First-principles data

| Formula | Symmetry | System | Theory | Remark | Result |
|---|---|---|---|---|---|
| sinoite (disilicon dinitride oxide) | - | C-on-N substitution adjacent to a N vacancy, charge +3, spin 1/2, about C1 symmetry, nucleus: Si with 1 O at 1.61 Å and 3 N at 1.71 to 1.74 Å, 4.43 Å from the atom with the most spin | PBEsol on HSE06 geometries | the isotropic part lacks core polarization | isotropic part of the ²⁹Si hyperfine tensor -5.32 MHz; anisotropic part b of the silicon-29 hyperfine interaction (where A∥ = a + 2b) -0.69 MHz |
| cubic ScAl intermetallic | Pm-3m, #221 | bound O–vacancy pair, with the vacancy on the Sc site,, O next to 2 Al and 3 Sc | DFT-r2SCAN | - | q_Bader(O) -1.74 e; Bader atomic volume of oxygen 13.3 Å^3 |
| gas-phase protolysis MoH2Cp2 + HCOOH → MoH2(HCOO)Cp + CpH | - | - | r²SCAN-D4//ωB97X-D3(BJ) | the same calculation in ωB97M-V missed its lab check on activation energies; the saddle lies below the separated products | Δ‡H at 298 K (singlet PES, referenced to separated reactants) 117.9 kJ/mol |
| a 4-layer stack of InSe in AbbA BccB CaaC AbbA stacking | - | sites lettered from the bottom, anions in capitals, doped by two symmetric gates, carriers at 300 K, atoms held fixed | rev-vdW-DF2 | not checked against measurements | proportion of carriers residing in layer 3 from the bottom for a total sheet electron density of 1×10¹³ cm⁻² 0.27; proportion of carriers residing in layer 4 from the bottom for a total sheet electron density of 1×10¹³ cm⁻² 0.24; proportion of carriers residing in layer 1 from the bottom for a total sheet electron density of 3×10¹³ cm⁻² 0.25; proportion of carriers residing in layer 2 from the bottom for a total sheet electron density of 3×10¹³ cm⁻² 0.24; proportion of carriers residing in layer 3 from the bottom for a total sheet electron density of 3×10¹³ cm⁻² 0.25; proportion of carriers residing in layer 4 from the bottom for a total sheet electron density of 3×10¹³ cm⁻² 0.26 |
| Mo-substitutional Os in freestanding ML 2H-MoTe2 | - | - | rev-vdW-DF2 | such values missed their lab check | ε(2+/+) − Ev -0.20 eV; Ec − ε(2+/+) 1.31 eV; CTL (+2/+1) w.r.t. vacuum -5.28 eV; ε(+/0) − Ev 0.31 eV; donor ionization energy (+/0) 0.80 eV; CTL (+1/0) w.r.t. vacuum -4.77 eV |
| B-substituted tetragonal MoSi2(110) (one Mo site, 2.3 Å below the Mo/Si-terminated surface) | - | B relaxes off the site | BEEF-vdW on rescaled rev-vdW-DF2 geometries | the same calculation in rev-vdW-DF2 missed its lab check on pure metals; metastable, as the impurity lies lower away from the site | substitution energy of B for Mo (B referenced to gas-phase BH3 minus 3/2 H2, Mo to solid Mo) 3.62 eV |
| N_O in amorphous In-Ga-Zn-O (In:Ga:Zn = 5:1:3) | - | at an O site originally bonded to Zn at 2.06 Å, In at 2.09 Å, In at 2.12 Å, In at 2.46 Å | DFT-r2SCAN | a learned potential made the glass; not checked against measurements, and a related check on crystals missed; one site in one model | ε(+/-) − Ev 0.57 eV |
| Pbca Hf0.5Zr0.5O2 doped with 6.25% Y on the cation sublattice, with 1.56% charge-compensating plus 1.56% uncompensated vacancies on the O sublattice | - | stress-free, one quasi-random Hf15Zr15Y2O62 cell | r²SCAN+rVV10 | - | volume/cation 33.55 Å^3 |
| Y,Ti-codoped polar orthorhombic (Pca2_1) Hf0.5Zr0.5O2 with Y on 6.25% and Ti on 3.12% of the cation sites and compensating vacancies on 1.56% of the O sites | - | stress-free, one quasi-random Zr15Hf14Y2TiO63 cell, uniform polarization reversal with the polar and spacer layers swapping roles | DFT-r2SCAN | the same calculation in r2SCAN+rVV10 missed its lab check; real films switch at far lower fields | Ec (intrinsic, max. path slope, forward) 9.4 MV/cm; theoretical intrinsic coercivity from the steepest slope of the polarization-reversal path, backward 8.1 MV/cm |
| reaction MoCp(CO)2(NO)* → MoCp(CO)2* + NO* on Mo(110) | - | - | harmonic transition-state theory on rev-vdW-DF2 | this method missed its lab check on barriers; an earlier saddle may be higher; it probably has a faster way to split | log10(kf/s⁻¹) at 200 °C 7.3; log10(kf/s⁻¹) at 300 °C 8.3; log10(kf/s⁻¹) at 400 °C 9.0; log10 of the reverse rate coefficient in s⁻¹ per surface site at 300 °C, for unit coverages of the reacting species 4.1; log10 of the reaction probability per gas-surface collision at 300 °C 0.0 |
| a C dangling bond (backed by three C, a C on a Si site of the top layer) near the interface of SiO2 on the polar faces of 4H-SiC (model 4) | - | 0.9 Å into the 4H-SiC from interface 1, the Si face, (0001), of 4H-SiC against SiO2, total charge 0, reaction: C• + H2S → C-SH + H | HISS | one path at one site in one model; the released atom ends up bonded, not free; not checked against measurements | IS energy referenced to the separated reactants, neutral dangling bond and gas-phase H2S 1.36 eV; transition-state energy, ETS, with the bare neutral dangling bond and H2S in the gas phase as the energy zero 2.41 eV; FS energy referenced to the separated reactants, neutral dangling bond and gas-phase H2S -0.12 eV |
| low-density amorphous structure of InGaZnO4 at 5.53 grams per cubic centimetre | - | In atom (neighbours O at 2.05, 2.05, 2.09, 2.13 and 2.46 Å; nearest metal In at 3.28 Å; 4.41 Å from the defect) at interstitial H (charge 0; as H on metal; nearest metals Zn at 1.8 Å, In at 2.2 Å, In at 3.0 Å, Zn at 3.1 Å and Zn at 3.3 Å) | LAK on r²SCAN geometries | a learned potential made the glass; the structure isn't a minimum in HSE06; this form is never the stable one in HSE06 | s contribution to the local spin moment in the PAW sphere -0.003 electrons; p-orbital spin population in the atom's PAW sphere -0.002 electrons; on-site d spin population (PAW sphere) 0.004 electrons |
| m-zirconia | - | Fe-on-Zr substitution, charge -1, spin 5/2, about C1 symmetry, nucleus: O with 3 Zr at 2.12 to 2.20 Å and 1 Fe at 2.34 Å, 2.34 Å from the atom with the most spin | DFT-HSE06 | - | p-orbital spin population in the atom's PAW sphere 0.033 electrons |
| AlN(10-10), with one NH2 on each top Al and one H on each top N | - | reaction N-H* + WF6 → N-WF5* + HF (first ligand exchange), 0.93 nm² cell | transition-state theory on RPBE//r²SCAN+rVV10 | r2SCAN+rVV10 missed its lab check on barriers; other bonds change too | decadic logarithm of the rate per available site in 1/s, from the gas phase over the barrier, at 1 Torr and 200 °C -8.0; decadic logarithm of the rate per available site in 1/s, from the gas phase over the barrier, at 1 Torr and 300 °C -6.5; decadic logarithm of the rate per available site in 1/s, from the gas phase over the barrier, at 1 Torr and 400 °C -5.4 |
| RuCl4 → SiH4 → H2 thermal ALD cycle for RuSi on the Ru/Si-terminated RuSi(110) substrate (CsCl structure type) | - | doses: 10 Pa for 2 s then 100 Pa for 10 s then 100 Pa for 10 s, with 5 s purges | a mean-field microkinetic model on r²SCAN+rVV10//rev-vdW-DF2 (worse than guessing on published processes) | this model missed its lab check; growth from the precursor alone may be false; some by-products' volatility is assumed; the precursor may be bound too weakly, as this method favours another spin; self-limited growth, off the film's composition; the amount may depend on the film's assumed reach | net growth per cycle (GPC) of Ru at 300 °C 10 atoms/nm²; net growth per cycle (GPC) of Si at 300 °C 15 atoms/nm² |
| monoclinic YAl3N4 (yttrium aluminum nitride) | Cm, #8 | C-on-N substitution, an ordered alloy, on the 2a site with 2 Al + 2 Y neighbours at a mean 1.99 Å | DFT-HSE06 | not checked against measurements | full width at half maximum of the emission band at 300 K for hole capture at charge -1 0.50 eV |
| ScRhGe | Pnma | r2SCAN structure, axes b < a < c | r²SCAN+SOC | - | ballistic conductance per unit area across the (111) plane 0.297 ×10¹⁵ S/m² |
| m-hafnium oxide | - | W-on-Hf substitution adjacent to an O self-interstitial, charge 0, atom: O with 1 W at 1.97 Å, 2 Hf at 2.22 to 2.28 Å and 4 O at 2.26 to 2.51 Å, part of the defect | PBEsol ΔSCF on r²SCAN geometries | such values missed their lab check | O 1s core-level binding energy shift relative to the average over O sites in the perfect crystal -0.44 eV |
| amorphous In2O3 | - | O atom (neighbours In at 2.13 Å (which has 6 O), In at 2.15 Å (5 O), In at 2.18 Å (6 O), In at 2.43 Å (5 O); 3.04 Å from the defect) at an O vacancy (charge +2; the missing O was bonded to 3 In; nearest metals In at 2.1 Å, In at 2.5 Å, In at 3.3 Å, In at 3.4 Å and In at 3.5 Å) | r²SCAN with a full core hole | such values missed their lab check; a learned potential made the glass; includes a lasting rearrangement of the glass | E_onset(with defect) − E_onset(without defect) for the same atom's O K-edge absorption -0.58 eV; O K-edge absorption centroid shift relative to the same atom without the defect -0.01 eV |
| cubic aluminum | Fm-3m, #225 | (111) cleavage through a layer of interstitial F, 3.63 F per nm² or 1 per 4 primitive cells of the plane, neutral cell, cut between atomic planes 2.30 Å apart | r²SCAN+rVV10 on r²SCAN geometries | not checked against measurements | E_seg per F atom (bulk → relaxed cleavage surface, negative values weaken cohesion) -2.09 eV; relative shift of the relaxed separation work from the pure-crystal value -55.2 %; relaxed work of separation W_sep (both surfaces combined) 0.988 J/m2 |
| (101)-oriented alpha-cristobalite SiO2 with a silanol number of 4.9 OH/nm2 (all single silanols) | - | reaction O-SiH(NMe2)2* + NH2 → O-SiH(NMe2)(NMeCH2)* + NH3 (hydrogen abstraction by a radical; following O-H* + SiH(NMe2)3 → O-SiH(NMe2)2* + HNMe2; the grafted Si is bonded to one O of the surface), 1.63 nm² cell | HSE06-D3(BJ)//r²SCAN+rVV10 | - | calculated band gap of the thin slab before the reaction step (surface states included) 5.27 eV; energy of the slab's highest occupied state with respect to vacuum prior to reaction -6.13 eV; slab LUMO energy relative to vacuum before the reaction step -0.86 eV; calculated band gap Eg of the thin slab with surface states at the transition-state geometry 2.76 eV; calculated band gap of the thin slab after the reaction step (surface states included, any gas-phase product removed) 3.04 eV; E_HOMO − E_vac of the slab after the reaction step with any gaseous product removed -4.19 eV |
| the reaction RhCl* + H* → Rh* + HCl* on Rh(211) | - | - | RPBE//rev-vdW-DF2 | freeing the products takes more than this barrier; only an estimate, as no saddle converged; a reactant or product has no intact minimum | energy barrier measured from the isolated adsorbed reactants 1.68 eV |
| wz-Al0.83Sc0.17N with a cation-site Lu concentration of 4.17% | - | stress-free, one quasi-random Al38Sc8Lu2N48 cell | DFT-PBEsol | - | κ⊥ (static, perpendicular to c, fixed strain) 9.38; ε33^S (static) 11.89 |
| Ga-substituted Al0.75Sc0.25N in the layered hexagonal phase, kept flat, with Ga at 16.7% cation-site occupancy | - | clamped to the wurtzite phase's (0001) plane at +3% biaxial strain, one quasi-random Al28Sc12Ga8N48 cell | DFT (LDA) | not checked against measurements | relative energy with respect to the wurtzite film 116.9 meV per formula unit |
| amorphous Al2O3 with 7.2×10¹⁴ OH/cm² | - | reaction [C11H19O2]* + MoO2Cl2 → Cl* + [C11H19O2]MoO2Cl* at a full inhibitor layer of 2,2,6,6-tetramethyl-3,5-heptanedione (enol) (bound by Hthd + OH* → C11H19O2* + H2O; 1.8 per nm²), less one molecule per cell,, 1.11 nm² cell | r²SCAN+rVV10 | not checked against measurements; one patch of a glass that a learned potential made; the slab has a lower form | apparent barrier (transition state vs. separated reactants) -0.20 eV; ΔE‡ (from the adsorbed state) 1.45 eV |
| a-Al2O3/a-In3GaZn2O8 interface with a nearby oxygen vacancy | - | 1.2 Å into the amorphous Al2O3 from interface 1, at a site bonded to 3 Al | TASK | one site in one model; shallow levels aren't counted; a lower structure may be missing | equilibrium charge state over the entire bandgap of amorphous In3GaZn2O8 2 e |
| first transition state in the aqueous cleavage of the Si-O bond of SiH2(OH)-OSiH3 (a cluster model of hydrogen silsesquioxane) by water (helped by H3PO4) | - | 3 further explicit waters, etchant at 1 mol/L, associative path; at this point: Si-O forms | B3LYP-D4/C-PCM | - | internuclear distance of the scissile Si–O bond to the leaving group 1.689 Å; magnitude of the unstable-mode frequency 56 cm^-1; length of the partially formed Si-O bond 2.430 Å; ∠(incoming group···central atom–leaving group) 177 deg |
| MoOCl4 adsorbed on bare NiSi(010), in the setting Pnma, whose b is the shortest axis | - | coverage 0.89 per nm², intact | r²SCAN+rVV10 | the thin slab distorts; the surface is metastable, as it has a lower form; at best metastable, as a reacted form is lower in r2SCAN+rVV10 | Bader net charge on the adsorbed molecule or its fragments -1.98 e; Δφ upon adsorption 0.74 eV |
| Ca5Cu2Cd | I4/mcm | r2SCAN structure | PBEsol + Boltzmann transport with a constant mean free path | the same calculation in r2SCAN missed its lab check; a component's sign depends on the scattering that is assumed | low-field Hall coefficient R0 for H ∥ a at T = 295 K -0.264 ×10⁻¹⁰ m³/C; low-field ordinary Hall coeff. (295 K, B ∥ c, n-type negative) 0.290 ×10⁻¹⁰ m³/C; direction-averaged initial slope dρ_H/dB of the ordinary Hall resistivity at 295 K (negative if electron-like) -0.079 ×10⁻¹⁰ m³/C |
| amorphous oxide with a metal composition of In:Ga:Zn = 2:2:1 | - | O atom (bonded to 1 In, 1 Ga and 2 Zn at 1.87 to 2.47 Å), defect-free, quenched sample 4 | LAK on r²SCAN geometries | such values missed their lab check; a learned potential made the glass | C_Q (e²qQ/h) of ¹⁷O 3.67 MHz |
| anatase TiO2(001) hydroxylated to 4.7 terminal OH groups/nm² | - | C atom (in C11H24HfN3; bonded to H, 2 C and Hf; one of 5 alike) of reacted HfCp(NMe2)3 (turned into C11H24HfN3 (with H from the slab, on O)), coverage 0.78 per nm² | r²SCAN ΔSCF on r²SCAN+rVV10 geometries | not checked against measurements; the real surface's full reconstruction is left out; other products may be lower | C 1s core-level shift with respect to C bound to H, 2 C and Hf in gas-phase CpHf(NMe2)3 -0.17 eV; initial-state part of the C 1s shift (relative to C bonded to H, 2 C and Hf in gaseous HfCp(NMe2)3) 0.71 eV; final-state (screening) part of the C 1s shift (relative to C bonded to H, 2 C and Hf in gaseous HfCp(NMe2)3) -0.88 eV |
| dissociation of adsorbed CH3C(CH)N into adsorbed CH3C(C)N and H on the Al/Ni-terminated NiAl(110) surface | - | - | harmonic transition-state theory on rev-vdW-DF2 | this method missed its lab check on barriers | log10(kf/s⁻¹) at 200 °C 3.7; log10(kf/s⁻¹) at 300 °C 5.3; log10(kf/s⁻¹) at 400 °C 6.5; log10 of the reverse rate coefficient in s⁻¹ per surface site at 300 °C, for unit coverages of the reacting species 8.4 |